Q: What does DD-PBE0 on HSE06 geometries give for $\mathrm{Va_{N}}$ in beta-trisilicon tetranitride (charge -2, spin 1/2, on the N site with 3 Si at a mean 1.74 Å, about Cs symmetry, nucleus: N with 3 Si at 1.71 to 1.82 Å, 3.79 Å from the atom with the most spin, mean of 2 alike)?
A: The isotropic ¹⁴N hyperfine coupling a is 37.8 MHz, the axial ¹⁴N hyperfine coupling b (A∥ = a + 2b) is 1.64 MHz, the quadrupole coupling eQVzz/h of ¹⁴N is -2.22 MHz and the net spin on the atom (in its Voronoi cell) is 0.053 electrons.